We ran DFT-r2SCAN on 3C-SiC (F-43m) with N on 3.12% of the C sites (1.5×10²¹ cm⁻³) (periodic array of neutral dopants, at the undoped r2SCAN lattice, no spin-orbit coupling) (remark: not checked against measurements) and found that its shift of the valence band edge on doping (aligned at the host's cores) is -0.076 eV, its spectral weight kept by the valence band edge is 98 %, its share of the valence band edge on N is 1.1 %, its shift of the conduction band edge on doping (aligned at the host's cores) is -0.066 eV, its spectral weight kept by the conduction band edge is 99 % and its share of the conduction band edge on N is 1.3 %.
When 2H-MoS2 (P63/mmc) with P on 6.25% of the S sites (2.3×10²¹ cm⁻³) (bulk layered crystal, periodic array of neutral dopants, at the undoped r2SCAN+rVV10 lattice, no spin-orbit coupling) is calculated with HSE06 on r2SCAN+rVV10 geometries (remark: not checked against measurements), the shift of the valence band edge on doping (aligned at the host's cores) is 0.468 eV, the spectral weight kept by the valence band edge is 80 %, the share of the valence band edge on P is 13 %, the shift of the conduction band edge on doping (aligned at the host's cores) is 0.062 eV, the spectral weight kept by the conduction band edge is 95 % and the share of the conduction band edge on P is 0.7 %.
When H-substituted ZnO (P63mc, O-site dopant fraction 6.25%, dopant concentration 2.6×10²¹ cm⁻³) (neutral dopants in a periodic supercell, lattice constants fixed at the undoped r2SCAN values, 3m site symmetry, without SOC) is calculated with TASK on r2SCAN geometries (remark: not checked against measurements; another form is close in energy, and other methods may prefer it), the shift of the valence band edge on doping (aligned at the host's cores) is -0.044 eV, the spectral weight kept by the valence band edge is 78 %, the share of the valence band edge on H is 0.0 %, the shift of the conduction band edge on doping (aligned at the host's cores) is 0.272 eV, the spectral weight kept by the conduction band edge is 92 % and the share of the conduction band edge on H is 4.1 %.
We ran DFT-r2SCAN on F-43m GaAs containing 3.4×10²⁰ cm⁻³ of C_As defects (1.56% of As sites) (without spin-orbit coupling, periodic arrangement of neutral dopant atoms, undoped bulk r2SCAN cell dimensions) (remark: not checked against measurements) and found that its shift of the valence band edge on doping (aligned at the host's cores) is 0.014 eV, its spectral weight kept by the valence band edge is 99 %, its share of the valence band edge on C is 0.9 %, its shift of the conduction band edge on doping (aligned at the host's cores) is -0.067 eV, its spectral weight kept by the conduction band edge is 92 % and its share of the conduction band edge on C is 1.9 %.